Formula; Space group; Case; Method; Remark; Result
trigonal ordered Ga0.5Al0.5N; P3m1, #156; neutral Ga vacancy (V(Ga)), 36-atom simulation cell; GGA-PBE; -; "total spin magnetic moment of the cell 3 μ_B; largest local magnetic moment (spin contribution) 0.457 μ_B"
trigonal Cd5ZnS5Se; P3m1, #156; Cu incorporated on the Cd sublattice (Cu(Cd)) (site 2 of 5), substituted fraction x = 1/20; GGA-PBE; doubtful: the moment doesn't fit the electron count, so bands are partly filled on this k-mesh; "total spin magnetic moment of the cell 0.556 μ_B; largest local magnetic moment (spin contribution) 0.215 μ_B"
W2MoS3Se3; -; I incorporated on the Se sublattice (I(Se)) (site 3 of 3) in a sheet, with 11.1% iodine; GGA-PBE; -; "total spin magnetic moment of the cell 1 μ_B; largest local magnetic moment (spin contribution) 0.591 μ_B"
monoclinic Ga2AlAsSb2; Cm, #8; neutral Ga vacancy (V(Ga)) (site 3 of 4), 36-atom simulation cell; GGA-PBE; doubtful; "total spin magnetic moment of the cell 0.104 μ_B; largest local magnetic moment (spin contribution) 0.012 μ_B"
monoclinic Al2GeSiO7; Cm, #8; Fe incorporated on the Si sublattice (Fe(Si)), substituted fraction x = 1/4; GGA-PBEsol; -; "total spin magnetic moment of the cell 4 μ_B; largest local magnetic moment (spin contribution) 2.661 μ_B"
trigonal Al2NP; P3m1, #156; Si incorporated on the P sublattice (Si(P)), substituted fraction x = 1/9; HSE06 hybrid DFT; doubtful; "total spin magnetic moment of the cell 0.250 μ_B; largest local magnetic moment (spin contribution) 0.046 μ_B"
monoclinic CsSbS2; P2_1/c, #14; Cl incorporated on the S sublattice (Cl(S)) (6-fold site), with 6.25% chlorine; GGA-PBE; -; "total spin magnetic moment of the cell 1.003 μ_B; largest local magnetic moment (spin contribution) 0.278 μ_B"
NiFeSb; R3m; Au substituting for Ni, 1 in 8; r2SCAN meta-GGA; doubtful; "total spin magnetic moment of the cell 0.084 μ_B; largest local magnetic moment (spin contribution) 3.308 μ_B"
trigonal Al3As2Sb; P3m1, #156; Sn incorporated on the Sb sublattice (Sn(Sb)), substituted fraction x = 1/4; RPBE; doubtful: the moment doesn't fit the electron count, so bands are partly filled on this k-mesh; "total spin magnetic moment of the cell 0.550 μ_B; largest local magnetic moment (spin contribution) 0.167 μ_B"
trigonal Cd2HgSTe2; P3m1, #156; As incorporated on the Te sublattice (As(Te)) (next to 1 Cd and 3 Hg), substituted fraction x = 1/8; r2SCAN meta-GGA; doubtful: the moment doesn't fit the electron count, so bands are partly filled on this k-mesh; "total spin magnetic moment of the cell 0.555 μ_B; largest local magnetic moment (spin contribution) 0.077 μ_B"
HfZrO4; P-4m2; Bi substituting for Zr, 1 in 4; r2SCAN meta-GGA; -; "total spin magnetic moment of the cell 1 μ_B; largest local magnetic moment (spin contribution) 0.162 μ_B"
Li6F5Cl; P2/m; O substituting for F (site 2 of 3), 1 in 10; revPBE; doubtful; total spin magnetic moment of the cell 1 μ_B
trigonal Ge2As2Te5; P-3m1, #164; B incorporated on the Ge sublattice (B(Ge)), substituted fraction x = 1/8; optB88-vdW; doubtful: the moment doesn't fit the electron count, so bands are partly filled on this k-mesh; "total spin magnetic moment of the cell 0.692 μ_B; largest local magnetic moment (spin contribution) 0.126 μ_B"
calcite CaCO3; -; neutral Ca vacancy (V(Ca)), 40-atom simulation cell; GGA-PBE; -; "total spin magnetic moment of the cell 2 μ_B; largest local magnetic moment (spin contribution) 0.176 μ_B"
trigonal In2GaAlO4; P-3m1, #164; neutral Ga vacancy (V(Ga)), 32-atom simulation cell; GGA-PBEsol; doubtful: the moment doesn't fit the electron count, so bands are partly filled on this k-mesh; "total spin magnetic moment of the cell 1.503 μ_B; largest local magnetic moment (spin contribution) 0.205 μ_B"
KH2N; P21/m; neutral H vacancy, 32-atom cell; GGA-PBEsol; -; "total spin magnetic moment of the cell 1 μ_B; largest local magnetic moment (spin contribution) 0.850 μ_B"